[HSE06] AuInO2 (P6_3/mmc): calculated lowest direct bandgap = 2.47 eV
[r2SCAN] HfNbMoN3 (R3): E_form = -1.24 eV/atom